First-principles data

crystal	system	method	remark	favoured charge state with the Fermi energy at the 4H-SiC VBM [e]	q at E$_F$ = E$_{CBM}$ (4H-SiC) [e]
interstitial H near the interface of nitrided SiO2 on 4H-SiC(11-20)	distance to interface 2 = 3.8 Å, in a-SiO$_2$, CN(N) = 1 at q = +1, CN(Si) = 1 at q = -1	HSE	one site in one model; shallow levels aren't counted; its depth differs with its charge	1	-1